First-principles data

Compound  Case  Theory  Remark  Result
a-SiO2 with Si-CH3 species at an areal density of 4.1 nm⁻²  etch step (*O)3Si(CH3) + HF(g) + HF(g) → (*O)3SiF + CH4(g) + HF(g) (HF replacing CH3, with a second HF as the proton's relay), initial d(Si-O) = 1.61, 1.64, 1.66 Å and d(Si-C) = 1.84 Å at the reacting Si, 1.84 Å bond broken, cell area 1.45 nm²  HSE06-D3(BJ)//r2SCAN+rVV10 with a ωB97M-V cluster correction  not checked against measurements; one patch of a glass that a learned potential made; one site of one small amorphous model  total adsorption energy of the two co-adsorbed reactants (negative for exothermic adsorption) -0.85 eV
Si(111):H (1 H per top Si)  etch step (*Si)GeH2F + HF(g) + H2O(g) → *SiH + GeH2F2(g) + H2O(g) (HF breaking the last Ge-Si back bond, with H2O as the proton's relay), in-plane cell area of 1.15 nm²  rev-vdW-DF2//r2SCAN+rVV10  not checked against measurements  total adsorption energy of the two co-adsorbed reactants (negative for exothermic adsorption) -0.91 eV; reaction energy from separated reactants to separated products -0.12 eV; energy of reaction from infinitely separated reactants to surface-bound products prior to desorption -0.54 eV; energy to remove the two co-adsorbed product molecules to the gas phase 0.42 eV